r2SCAN predicts that orthorhombic AgInSn (Fmmm) has a mean absorption of a small sphere in water from 700 to 1350 nm of 1.9 μm² per μm³ and a mean absorption of a small sphere in water from 400 to 700 nm of 8.5 μm² per μm³.

r2SCAN predicts that Pt5AgP (P4/mmm) has a mean absorption of a small sphere in water from 700 to 1350 nm of 4.4 μm² per μm³ and a mean absorption of a small sphere in water from 400 to 700 nm of 15.7 μm² per μm³.

r2SCAN gives hexagonal Ba<sub>2</sub>PdGe<sub>3</sub> (P6/mmm) a mean absorption of a small sphere in water from 700 to 1350 nm of 7.1 μm² per μm³ and a mean absorption of a small sphere in water from 400 to 700 nm of 15.2 μm² per μm³.

PBEsol predicts that cubic NiSnTe (F-43m) (wavelength: 633, thickness: 10) has a mean absorption of a small sphere in water from 700 to 1350 nm of 3.6 μm² per μm³ and a mean ε2 of the transitions between bands from 800 to 2500 nm of 58.3.

r2SCAN predicts that Sr3Pd3CdAs4 (Pmmm) has a mean absorption of a small sphere in water from 700 to 1350 nm of 9.3 μm² per μm³ and a mean absorption of a small sphere in water from 400 to 700 nm of 15.2 μm² per μm³.

r2SCAN predicts that SrPt2Sb2 (P4/nmm) has a mean absorption of a small sphere in water from 700 to 1350 nm of 7.0 μm² per μm³ and a mean absorption of a small sphere in water from 400 to 700 nm of 24.9 μm² per μm³.

r2SCAN predicts that orthorhombic ZrCuSi (Pnma) has a mean absorption of a small sphere in water from 700 to 1350 nm of 5.7 μm² per μm³ and a mean absorption of a small sphere in water from 400 to 700 nm of 13.0 μm² per μm³.

r2SCAN predicts that ScRuSi (P-62m) has a mean absorption of a small sphere in water from 700 to 1350 nm of 2.5 μm² per μm³ and a mean absorption of a small sphere in water from 400 to 700 nm of 11.1 μm² per μm³.

r2SCAN predicts that orthorhombic SrPtSn (Pnma) has a mean absorption of a small sphere in water from 700 to 1350 nm of 7.3 μm² per μm³ and a mean absorption of a small sphere in water from 400 to 700 nm of 21.7 μm² per μm³.

r2SCAN+rVV10 predicts that tetragonal ZrSiTe (P4/nmm) has a mean absorption of a small sphere in water from 700 to 1350 nm of 8.0 μm² per μm³ and a mean absorption of a small sphere in water from 400 to 700 nm of 10.3 μm² per μm³.

r2SCAN gives V2Ni (I4/mcm) a mean absorption of a small sphere in water from 700 to 1350 nm of 3.1 μm² per μm³ and a mean absorption of a small sphere in water from 400 to 700 nm of 9.0 μm² per μm³.

r2SCAN gives orthorhombic IrSn<sub>4</sub> (Ccce) a mean absorption of a small sphere in water from 700 to 1350 nm of 4.2 μm² per μm³ and a mean absorption of a small sphere in water from 400 to 700 nm of 10.0 μm² per μm³.